Calculated properties

MS-PBEl run on monoclinic chromium aluminum carbide (Cr2AlC) [C2/m] finished: magnetic moment = 0.44 μB/atom
PBEsol run on tetragonal Co2CuIn [P4/mmm] (remark: doubtful: it relaxed to a cell whose proportions differ from the given one's by over 8%) finished: magnetic moment = 0.58 μB/atom
r2SCAN run on orthorhombic Ba2MnO3 [Immm], lattice parameters set to Sr2MnO3 values finished: magnetic moment = 0.54 μB/atom
AM05 run on tetragonal CrMoPt8 [P4/m] finished: magnetic moment = 0.14 μB/atom
PBEsol+SOC run on tetragonal Sc3CoIn2 [P4/mmm] finished: magnetic moment = 0.06 μB/atom
LDA run on orthorhombic CuGeO3 [Pmma] (remark: not the ground state) finished: magnetic moment = 0.00 μB/atom
HSE06 run on Fe5SiAs [P4/mmm], -3% biaxial strain in the (001) plane, other dimensions held finished: magnetic moment = 1.86 μB/atom
PBEsol+SOC run on orthorhombic Cu2SnSiO6 [Pmm2] (remark: not the ground state) finished: magnetic moment = 0.19 μB/atom